compound	system	method	remark	result
substitutional N on an O site near the amorphous Al2O3/amorphous InGaZnO4 interface	2.7 Å into the amorphous InGaZnO4 from interface 2, at a site bonded to 1 Ga + 2 In + 1 Zn	TASK	one site in one model; the defect moves or rebonds away from this site; includes a wider rearrangement of the stack; not converged with the cell's size; an unsure charge correction; the same calculation in HSE06 missed its lab check	ε(+4/-1) − E_VBM, a-InGaZnO4 1.06 eV
surface-bound CN on the (100) facet of rhodium	1.16 nm² cell	rev-vdW-DF2	-	integral formation energy per adsorbate at 0.9 nm⁻² coverage, vs. CH4(g), NH3(g) and H2(g) 1.44 eV; integral formation energy per adsorbate at 3.4 nm⁻² coverage, vs. CH4(g), NH3(g) and H2(g) 1.50 eV; integral formation energy per adsorbate at 5.2 nm⁻² coverage, vs. CH4(g), NH3(g) and H2(g) 1.59 eV; integral formation energy per adsorbate at 6.9 nm⁻² coverage, vs. CH4(g), NH3(g) and H2(g) 1.70 eV; integral formation energy per adsorbate at 8.6 nm⁻² coverage, vs. CH4(g), NH3(g) and H2(g) 2.16 eV; integral formation energy per adsorbate at 10.3 nm⁻² coverage, vs. CH4(g), NH3(g) and H2(g) 2.44 eV
thermal ALD of Cu on Cu(111) from Cu(hfac)(cod), then CH3CH2I, then H2	doses: 10 Pa for 2 s then 100 Pa for 10 s then 100 Pa for 10 s, with 5 s purges, cod: 1,5-cyclooctadiene, hfac: hexafluoroacetylacetonate	a mean-field microkinetic model on rev-vdW-DF2 (worse than guessing on published processes)	this model missed its lab check; the precursor already loosens a ligand as it lands; the model has no sink for the precursor's carbon, so any that stays limits growth; self-limited growth	net Cu loading per cycle at T = 100 °C 2.2 atoms/nm²; net Cu loading per cycle at T = 400 °C 2.9 atoms/nm²
homogeneous gas reaction in which Co(CO)2(NO) oxidatively adds HBr to afford CoHBr(CO)2(NO)	-	ωB97X-D3(BJ)	spin-contaminated; the path may end in a higher isomer of the product	net atomic charge of Co in the product from Hirshfeld population analysis 0.01 e
the reaction 3 Ni(tmeda)Cl2(g) + 7 AlI3(g) → Ni3Al(s) + 6 AlClI2(g) + 3 tmeda(g) + 9/2 I2(g)	tmeda: tetramethylethylenediamine	RPBE//rev-vdW-DF2	this method missed its lab check, putting depositions too far uphill	electronic reaction energy ΔEr 1.93 eV; thermodynamic driving force as ΔG of reaction at 200 °C, each gas at 1 bar -1.32 eV; thermodynamic driving force as ΔG of reaction at 300 °C, each gas at 1 bar -1.91 eV; thermodynamic driving force as ΔG of reaction at 400 °C, each gas at 1 bar -2.51 eV
amorphous indium gallium oxide with an atomic In:Ga ratio of 2:1	O atom (bonded to 4 In; 3.74 Å from the defect) at interstitial H (charge +1; as a hydroxyl; nearest metals Ga at 2.4 Å, Ga at 2.4 Å, Ga at 2.4 Å, In at 2.8 Å and In at 2.9 Å)	LAK on r²SCAN geometries	such values missed their lab check; a learned potential made the glass	C_Q(¹⁷O) -1.54 MHz
bare (10-10)-oriented β-Si3N4 surface	surface N atom (bonded to 4 Si; 1.9 Å below the adsorbate-free surface's top heavy atom) beside intact adsorbed Hf(NMe2)4, coverage 0.76 per nm²	r²SCAN on r²SCAN+rVV10 geometries	at best metastable, as a reacted form is lower; a bond of the surface opens	ground-state q_Bader(N) -2.29 e; Bader charge on N in the core-hole state, including the charge of the hole -1.75 e
Si(001)-(2×1) surface terminated with hydrogen except at the reaction site	band of the Si-H stretch of SiH3 bonded to Si (mixed with the Si-H stretch of SiH3 bonded to C; one mode per cell) at the reacting site after the step Si2H6(g) → SiH3* + SiH3* (at the two atoms of one dimer (bare Si and bare C)), 2.4 nm² cell	r²SCAN+rVV10	not checked against measurements; the product may have lower forms	surface-normal component of the infrared intensity per cell 3.7 km/mol